Calculated properties

1. monoclinic Ba2CdB2O6 in #12, (100)-oriented surface, 4.2 Å film: HSE03 EA 1.37 eV
2. triclinic Ag2PdSnF8 in #2, (110)-oriented surface, 3.7 Å film: hybrid DFT (HSE06) EA 4.56 eV
3. monoclinic AlNbO4 in #15, (010)-oriented surface, 15.1 Å film: hybrid DFT (HSE06) EA 3.75 eV
4. tetragonal Cu2InAlS4 in #121, (100)-oriented surface, 13.5 Å film: DFT (PBEsol) EA 4.07 eV